Simulation summary

With r²SCAN, we obtain for an In atom (neighbours O at 2.08, 2.16, 2.21, 2.21, 2.22 and 2.22 Å; nearest metal In at 3.28 Å; 2.65 Å from the defect) at interstitial H (charge +1; as a hydroxyl; nearest metals Ga at 2.4 Å, In at 2.6 Å, In at 2.9 Å, Zn at 3.0 Å and Ga at 3.1 Å) in a-InGaZnO (In:Ga:Zn = 2:3:1) (remark: such values missed their lab check, which had only other elements; a learned potential made the glass; includes a lasting rearrangement of the glass) a ¹¹⁵In quadrupolar coupling constant C_Q of -108 MHz and a η_Q of 0.56. Calculations on an In atom (bonded to 6 O at 2.09 to 2.58 Å) in a-In-Zn-O (cation ratio In:Zn = 1:3) (melt-quench model no. 1, without defects) with LAK on r2SCAN geometries (remark: such values missed their lab check, which had only other elements; a learned potential made the glass) yield a ¹¹⁵In quadrupolar coupling constant C_Q of 264 MHz. With HSE06 on r2SCAN geometries, we obtain for an In atom (bonded to 6 O; 2.66 Å from the defect) at interstitial H (charge +1; as a hydroxyl; nearest metals In at 2.4 Å, In at 2.7 Å, In at 2.8 Å, In at 2.9 Å and In at 3.3 Å) in amorphous In-Zn oxide (In:Zn = 2:1) (remark: such values missed their lab check, which had only other elements; a learned potential made the glass; the sign means little, as η is near 1) a ¹¹⁵In quadrupolar coupling constant C_Q of 199 MHz. Calculations on an In atom (bonded to 5 O; to 6 O without the defect; 3.20 Å from the defect) at interstitial H (charge -1; as H on metal; nearest metals Zn at 1.7 Å, Zn at 1.9 Å, In at 2.5 Å, Zn at 2.6 Å and Zn at 2.7 Å) in a-In-Zn-O (cation ratio In:Zn = 1:5) with HSE06 on r2SCAN geometries (remark: such values missed their lab check, which had only other elements; a learned potential made the glass; usually not the lowest form at this charge) yield a ¹¹⁵In quadrupolar coupling constant C_Q of 144 MHz. Calculations on an In atom (bonded to 6 O; 3.94 Å from the defect) at an O vacancy (charge 0; the missing O was bonded to 2 Ga and 1 Zn; nearest metals Ga at 1.4 Å, Ga at 1.7 Å, Zn at 2.0 Å, Zn at 3.0 Å and In at 3.2 Å) in a-InGaZnO (In:Ga:Zn = 2:1:2) with r²SCAN (remark: such values missed their lab check, which had only other elements; a learned potential made the glass) yield a ¹¹⁵In quadrupolar coupling constant C_Q of -162 MHz and a η_Q of 0.66. Calculations on an In atom (bonded to 6 O; 3.35 Å from the defect) at an O vacancy (charge 0; the missing O was bonded to 2 In and 2 Ga; nearest metals In at 2.0 Å, In at 2.0 Å, Ga at 2.1 Å, Ga at 2.5 Å and Ga at 3.1 Å) in a-In-Ga-O (cation ratio In:Ga = 1:5) with r²SCAN (remark: such values missed their lab check, which had only other elements; a learned potential made the glass) yield a ¹¹⁵In quadrupolar coupling constant C_Q of -417 MHz and a η_Q of 0.24. Calculations on an In atom (bonded to 6 O; 3.47 Å from the defect) at interstitial H (charge -1; as a hydroxyl; nearest metals Ga at 2.4 Å, In at 2.6 Å, In at 2.7 Å, In at 2.8 Å and In at 3.2 Å) in a-InGaZnO (In:Ga:Zn = 4:1:1) with LAK on r2SCAN geometries (remark: such values missed their lab check, which had only other elements; a learned potential made the glass; metals trap two of the electrons, and in HSE06 such forms are almost never as stable as charge +1; includes a lasting rearrangement of the glass) yield a ¹¹⁵In quadrupolar coupling constant C_Q of 198 MHz. With HSE06 on r2SCAN geometries, we obtain for an In atom (bonded to 6 O; 2.57 Å from the defect) at interstitial H (charge +1; as a hydroxyl; nearest metals In at 2.6 Å, Ga at 2.8 Å, In at 2.8 Å, Ga at 3.0 Å and Ga at 3.0 Å) in a-In-Ga-O (cation ratio In:Ga = 1:1) (remark: such values missed their lab check, which had only other elements; a learned potential made the glass) a ¹¹⁵In quadrupolar coupling constant C_Q of -358 MHz. With HSE06 on r2SCAN geometries, we obtain for an In atom (bonded to 5 O at 2.10 to 2.20 Å) in InGaZnO4 (amorphous, quench rate = 3 K/ps) (melt-quench model no. 5, without defects) (remark: such values missed their lab check, which had only other elements; a learned potential made the glass) a ¹¹⁵In quadrupolar coupling constant C_Q of -139 MHz. With HSE06 on r2SCAN geometries, we obtain for an In atom (bonded to 5 O; to 6 O without the defect; 2.46 Å from the defect) at an O vacancy holding one H (charge -1; as H on metal; the missing O was bonded to 3 In and 1 Zn; nearest metals In at 1.7 Å, In at 2.3 Å, In at 2.5 Å, In at 2.5 Å and Zn at 3.5 Å) in a-In-Zn-O (cation ratio In:Zn = 1:1) (remark: such values missed their lab check, which had only other elements; a learned potential made the glass; it may ionize in a larger cell; metals trap two of the electrons, and in HSE06 such forms are almost never as stable as charge +1) a ¹¹⁵In quadrupolar coupling constant C_Q of -173 MHz. Calculations on an In atom (bonded to 5 O at 2.02 to 2.15 Å) in a-InGaZnO (In:Ga:Zn = 2:1:1) (melt-quench model no. 7, without defects) with HSE06 on r2SCAN geometries (remark: such values missed their lab check, which had only other elements; a learned potential made the glass) yield a ¹¹⁵In quadrupolar coupling constant C_Q of -54 MHz. Calculations on an In atom (bonded to 5 O at 2.07 to 2.24 Å) in a-InGaZnO (In:Ga:Zn = 1:2:1) (melt-quench model no. 2, without defects) with HSE06 on r2SCAN geometries (remark: such values missed their lab check, which had only other elements; a learned potential made the glass) yield a ¹¹⁵In quadrupolar coupling constant C_Q of 300 MHz. With r²SCAN, we obtain for an In atom (bonded to 5 O; to 6 O without the defect; 2.59 Å from the defect) at an O vacancy (charge 0; the missing O was bonded to 3 In and 1 Ga; nearest metals Ga at 1.7 Å, In at 2.2 Å, In at 2.5 Å, In at 2.6 Å and Zn at 3.1 Å) in a-InGaZnO (In:Ga:Zn = 1:3:2) (remark: such values missed their lab check, which had only other elements; a learned potential made the glass; the sign means little, as η is near 1) a ¹¹⁵In quadrupolar coupling constant C_Q of -73 MHz and a η_Q of 0.97. With LAK on r2SCAN geometries, we obtain for an In atom (neighbours O at 2.03, 2.09, 2.10, 2.13 and 2.32 Å; nearest metal In at 3.10 Å; 2.57 Å from the defect) at interstitial H (charge +1; as a hydroxyl; nearest metals In at 2.6 Å, In at 2.7 Å, In at 2.9 Å, In at 3.0 Å and In at 3.2 Å) in a-In-Zn-O (cation ratio In:Zn = 5:1) (remark: such values missed their lab check, which had only other elements; a learned potential made the glass) a ¹¹⁵In quadrupolar coupling constant C_Q of -301 MHz and a η_Q of 0.39. With HSE06 on r2SCAN geometries, we obtain for an In atom (bonded to 5 O and 1 H; to 5 O without the defect; 2.04 Å from the defect) at interstitial H (charge -1; as H on metal; nearest metals In at 1.9 Å, In at 2.0 Å, Ga at 2.8 Å, Ga at 3.2 Å and In at 3.4 Å) in a-In-Ga-O (cation ratio In:Ga = 3:1) (remark: such values missed their lab check, which had only other elements; a learned potential made the glass; usually not the lowest form at this charge) a ¹¹⁵In quadrupolar coupling constant C_Q of -174 MHz. Calculations on an In atom (bonded to 5 O at 2.12 to 2.18 Å) in a-InGaZnO (In:Ga:Zn = 5:1:6) (melt-quench model no. 3, without defects) with HSE06 on r2SCAN geometries (remark: such values missed their lab check, which had only other elements; a learned potential made the glass) yield a ¹¹⁵In quadrupolar coupling constant C_Q of -174 MHz.